Task: estimate the r2SCAN+rVV10 result for AgZn2AlTe4 [I-42m, no. 121].
Answer: average Bader volume of Ag 24.7 Å³, average Bader volume of Zn 17.0 Å³, average Bader volume of Al 8.4 Å³ and average Bader volume of Te 41.6 Å³

Q: What does r2SCAN+rVV10 give for BaCaIrGa [R3m, no. 160]?
A: The average Bader volume of Ba is 38.8 Å³, the average Bader volume of Ca is 30.4 Å³, the average Bader volume of Ir is 37.2 Å³ and the average Bader volume of Ga is 21.4 Å³.

Task: estimate the r2SCAN result for LiPmPtSn [F-43m, no. 216].
Answer: average Bader volume of Li 3.7 Å³, average Bader volume of Pm 19.3 Å³, average Bader volume of Pt 28.2 Å³ and average Bader volume of Sn 27.6 Å³

Q: What does r2SCAN give for Fr4Rb3F8 [C2/m, no. 12]?
A: The average Bader volume of Fr is 38.6 Å³, the average Bader volume of Rb is 28.1 Å³ and the average Bader volume of F is 18.8 Å³.

Q: What does r2SCAN give for MgPd2Ga5 [Immm]?
A: The average Bader volume of Mg is 7.3 Å³, the average Bader volume of Pd is 22.7 Å³ and the average Bader volume of Ga is 16.5 Å³.

Q: What does r2SCAN give for Gd2CuZnAs2O2 [P-4m2, no. 115]?
A: The average Bader volume of Gd is 15.8 Å³, the average Bader volume of Cu is 14.0 Å³, the average Bader volume of Zn is 13.3 Å³, the average Bader volume of As is 26.6 Å³ and the average Bader volume of O is 12.5 Å³.

Task: estimate the r2SCAN+rVV10 result for FrPH [P1].
Answer: average Bader volume of Fr 45.4 Å³, average Bader volume of P 33.4 Å³ and average Bader volume of H 11.2 Å³

Task: estimate the r2SCAN+rVV10 result for SnSbF5 [Pbcm, no. 57].
Answer: average Bader volume of Sn 20.6 Å³, average Bader volume of Sb 18.9 Å³ and average Bader volume of F 14.3 Å³